Simulation summary

orthorhombic Mg3Y3Hg3TlIn2 (space group Imm2, orthorhombic) by DFT (r2SCAN) -> average DOS within approximately ±0.4 eV of the Fermi level 0.307 states/eV per atom, energy of mixing ΔE_mix (reference states: MgYHgTl and MgYHgIn, both in space group F-43m) -0.278 meV per atom
tetragonal strontium gold tin germanide (Sr2Au4SnGe3) (space group P-4m2, tetragonal) by hybrid DFT (HSE06) -> average DOS within approximately ±0.4 eV of the Fermi level 0.331 states/eV per atom
orthorhombic ordered PbSe0.5Te0.5 (space group Pmmn, orthorhombic), neutral interstitial F, 32-atom supercell, referenced to the pure elements by PET-MAD-S 1.6 (machine-learned potential) -> formation energy -2.48 eV
orthorhombic strontium lead selenide (SrPb4Se5) (space group Immm, orthorhombic), (010)-oriented surface, 9.2 Å thick film by HSEsol -> ionization potential (IP) 4.88 eV
rhombohedral titanium niobium aluminum carbide (Ti3Nb2Al2C3) (space group R-3m, rhombohedral), neutral Ti-on-Nb antisite, periodic cell with 40 atoms by DFT (r2SCAN) -> average DOS within approximately ±0.4 eV of the Fermi level 0.345 states/eV per atom
rhombohedral yttrium selenide (Y3Se2) (space group R-3c, rhombohedral), (10-10)-oriented surface, 7.9 Å thick film by hybrid DFT (HSE06) -> workfunction 3.03 eV
tetragonal intermetallic Sc2Pt2In (space group P4/mbm, tetragonal), (100)-oriented surface, 11.3 Å thick film by DFT (LDA) -> workfunction 3.37 eV
orthorhombic tungsten vanadium tin sulfide (W2VSnS8) (space group Imm2, orthorhombic) by r²SCAN+D3(BJ) -> a 3.266 angstrom, b 24.45 angstrom, lattice constant c 5.697 angstrom, ρ_calc 5.795 g/cm3, mean nearest-neighbour (NN) spacing 2.418 angstrom, average distance from W to its 6 nearest neighbors 2.429 angstrom
orthorhombic Ga6Al2As7Sb (space group Pmm2, orthorhombic), S dopant on an As site (site 3 of 4), 1 in every 14 substituted by PET-MAD-S 1.6 (machine-learned potential) -> ΔE_sub -0.23 eV
orthorhombic titanium vanadium oxide (TiVO4) (space group Pmma, orthorhombic), (100)-oriented surface, 7.6 Å thick film by HISS -> ionization potential (IP) 6.99 eV
monoclinic magnesium cadmium zinc selenide (Mg2CdZnSe4) (space group Cm, monoclinic), (010)-oriented surface, 6.3 Å thick film by DFT (r2SCAN) -> calculated minimum direct band gap 2.822 eV
tetragonal intermetallic PtHg (space group P4/mmm, tetragonal), (110)-oriented surface, 16.8 Å thick film by SG4 (remark: doubtful) -> average DOS within approximately ±0.2 eV of the Fermi level 0.347 states/eV per atom
manganese aluminum germanide (MnAl2Ge), film, in (001) orientation,, ~8 Å thick, indexed on the ordered crystal's axes, outermost Al replaced by Tl by DFT (PBEsol) -> average DOS within approximately ±0.2 eV of the Fermi level 0.713 states/eV per atom, near-EF spin polarization -61.49 %, max. atomic spin moment ms 2.344 μB
scheelite SrWO4 (space group I41/a), Ir substituting for W, 1 in 4 by hybrid DFT (HSE06) -> calculated gap between the highest occupied and lowest unoccupied levels 1.770 eV, total spin magnetic moment of the cell 1 μB, max. atomic spin moment ms 0.454 μB
tetragonal ordered Mg0.5Hg0.5Te (space group I-42d, tetragonal), (110)-oriented surface, 11.4 Å thick film by hybrid DFT (HSE06) -> ionization potential (IP) 5.82 eV
monoclinic intermetallic Pd2Ag5 (space group C2/c, monoclinic) by EAM (force field) -> bulk modulus B 112 GPa